| Crystal | Symmetry | Case | Functional | Remark | Result |
|---|---|---|---|---|---|
| IrCoCuAl3 | P4mm | - | LAK | - | density of electronic states g(E) within roughly 0.4 eV on either side of the Fermi level 0.239 states/eV per atom; degree of spin polarisation around EF -11.32 %; highest spin moment of any atom 0.959 Bohr magnetons |
| cubic LuFe2 | Fd-3m | point defect Ta_Lu, 12.5% Ta | PBEsol | - | density of electronic states g(E) within roughly 0.4 eV on either side of the Fermi level 0.883 states/eV per atom; degree of spin polarisation around EF -1.91 %; M_tot per cell 23.35 Bohr magnetons; highest spin moment of any atom 1.723 Bohr magnetons |
| trigonal ordered SnSSe0.5Te0.5 | P3m1 | point defect Al_Sn (next to 3 S and 3 Se), 1 in 8 | PBEsol+D3(BJ) | - | density of electronic states g(E) within roughly 0.4 eV on either side of the Fermi level 0.280 states/eV per atom |
| trigonal SnSi2Ge3 | P3m1 | point defect V_Si⁰ (site 2 of 2), 24-atom cell | PBEsol | - | density of electronic states g(E) within roughly 0.4 eV on either side of the Fermi level 0.239 states/eV per atom |
| rhombohedral FePdSi4 | R-3m | - | SCAN | - | density of electronic states g(E) within roughly 0.4 eV on either side of the Fermi level 0.321 states/eV per atom |
| orthorhombic La3Al11 | Immm | - | PBEsol+SOC | - | density of electronic states g(E) within roughly 0.4 eV on either side of the Fermi level 0.386 states/eV per atom |
| tetragonal ordered Hf0.5Zr0.5GeS | P4mm | point defect P_S (next to 4 Hf and 1 Zr), 1 in 8 | PBE | - | density of electronic states g(E) within roughly 0.4 eV on either side of the Fermi level 0.168 states/eV per atom |
| Ge3Sn | P3m1 | - | AM05 | doubtful | density of electronic states g(E) within roughly 0.4 eV on either side of the Fermi level 0.153 states/eV per atom |
| tetragonal Co4NiAl5 | P4/m | - | PBE | - | density of electronic states g(E) within roughly 0.4 eV on either side of the Fermi level 0.515 states/eV per atom; degree of spin polarisation around EF 17.01 %; highest spin moment of any atom 0.279 Bohr magnetons |
| orthorhombic Ti2CN | Cmmm | point defect Sn_Ti (site 1 of 4), 12.5% Sn | LDA | - | density of electronic states g(E) within roughly 0.4 eV on either side of the Fermi level 0.320 states/eV per atom |
| orthorhombic TiWTa4Al18 | Cmmm | - | r2SCAN | - | density of electronic states g(E) within roughly 0.4 eV on either side of the Fermi level 0.185 states/eV per atom; formation energy referenced to the Fmmm phases of TiTa2Al9 and WTa2Al9 -8.357 meV/atom |
| Hf2Si | I4/mcm | - | RPBE | - | density of electronic states g(E) within roughly 0.4 eV on either side of the Fermi level 0.433 states/eV per atom |
| Ti6CN5 | Cmmm | neutral Ti vacancy (site 4 of 4), 24-atom cell | WC | - | density of electronic states g(E) within roughly 0.4 eV on either side of the Fermi level 0.300 states/eV per atom |
| trigonal Co2NiSi6 | P-3m1 | - | vdW-DF-cx | - | density of electronic states g(E) within roughly 0.4 eV on either side of the Fermi level 0.242 states/eV per atom |
| hexagonal HfReSi | P-62m | point defect Ga_Si (9-fold site), 11.1% Ga | BLYP | - | density of electronic states g(E) within roughly 0.4 eV on either side of the Fermi level 0.368 states/eV per atom |
| MoAlB MAB phase | - | point defect V_Mo⁰, 30-atom cell | PBEsol | - | density of electronic states g(E) within roughly 0.4 eV on either side of the Fermi level 0.288 states/eV per atom |